Simulation summary

| formula | system | functional | remark | long-range migration barrier from the deepest site (charge +2) [eV] |
|---|---|---|---|---|
| oxygen vacancy (V_O) in amorphous InGaZnO4 quenched at 270 K/ps | mean over samples | HSE06 hybrid DFT | a learned potential made the glass; not checked against measurements | 1.47 |